Computed values

At the r²SCAN+rVV10 level, a reconstructed hydroxylated tetragonal SrTiO3(001), SrO-terminated, with OH bridging two Sr and lattice OH, after replacing 6.6 OH per nm² by Cl (1.21 nm² cell) (remark: a rebuilt layer, which a real surface needn't reach; from a provisional projection) shows a mean Cl-Sr ICOHP (added Cl bonded to 2 Sr) of -1.26 eV and a mean Cl-Sr bond order ICOBI (added Cl bonded to 2 Sr) of 0.19.